First-principles data

MACE-MPA-0 (machine-learned potential) gives Ta2LuLaO8 [P2] an atomic volume of 13.3 Å³/atom. PET-OMat-S (machine-learned potential) gives TlGaAs2 [P4/mmm] an atomic volume of 22.7 Å³/atom.